Compound	System	Functional	Remark	Result
first transition state in the aqueous oxidation of the Si-H bond of Si(OSiH3)2(SiH3)-H (a cluster model of silicon's native oxide) by H2SO5	3 further explicit waters, etchant at 1 mol/L, its parts already together, multistep oxidation; at this point: Si-O forms and 3 H transfers	ωB97M-V/SMD//B3LYP-D4	-	Si-H Wiberg bond order (bond to the leaving group) 0.88; intrinsic atomic orbital charge on the central Si 1.15 e; intrinsic atomic orbital charge on the leaving H -0.17 e; Si-O Wiberg bond order (forming bond) 0.39
third transition state in the aqueous cleavage of the Si-H bond of Si(SiH3)F2-H (a cluster model of silicon) by HF2⁻ with NH4⁺	3 further explicit waters, etchant at 1 mol/L, its parts already together, associative path; at this point: Si-H breaks and H transfer	ωB97M-V/SMD//B3LYP-D4	-	Si-H Wiberg bond order (bond to the leaving group) 0.40; intrinsic atomic orbital charge on the central Si 1.56 e; intrinsic atomic orbital charge on the leaving H -0.28 e
fourth transition state in the aqueous oxidation of the Si-H bond of SiF3-H by H2O2 with F⁻	3 further explicit waters, etchant at 1 mol/L, its parts already together, multistep oxidation; at this point: Si-F forms and H transfer	ωB97M-V/SMD//B3LYP-D4	-	Si-H Wiberg bond order (bond to the leaving group) 0.79; intrinsic atomic orbital charge on the central Si 1.74 e; intrinsic atomic orbital charge on the leaving H -0.29 e; Si-F Wiberg bond order (forming bond) 0.19
transition state in the aqueous oxidation of the Si-H bond of SiH3-H by H2SO5	3 further explicit waters, etchant at 1 mol/L, its parts already together, one-step oxidation; at this point: Si-O forms, H-O forms, Si-H breaks, O-O breaks and 2 H transfers	ωB97M-V/SMD//B3LYP-D4	probably too high, as this functional overestimates saddles with a long O-O bond	Si-H Wiberg bond order (bond to the leaving group) 0.59; intrinsic atomic orbital charge on the central Si 0.68 e; intrinsic atomic orbital charge on the leaving H -0.01 e; Si-O Wiberg bond order (forming bond) 0.12